{"formula": "β-tin silicon (001)", "sg": "I41/amd", "case": "4.6 Å thick", "expt.": "Si (Fd-3m): surface energy 1.23 J/m² ({111} implied)", "xc": "RPBE", "E_surf [J/m^2]": 0.72}
{"formula": "HfSnSiGeO8", "sg": "Imm2", "xc": "MACE-MPA-0 (machine-learned potential)", "mixing energy relative to Sn2SiGeO8 and Hf2SiGeO8 in the Immm structure [meV atom⁻¹]": 5.903}
{"formula": "Ga3Al2P2As3", "sg": "Imm2", "xc": "DFT-PBEsol", "computed largest spacing between adjacent energy levels near the Fermi level [eV]": 1.201, "computed energy separation between the highest filled and lowest empty states [eV]": 1.201}
{"formula": "PbZnO2", "sg": "P4mm", "case": "2D sheet, 1 monolayer", "xc": "DFT-r2SCAN", "remark": "doubtful", "E_vac − E_CBM [eV]": 2.14}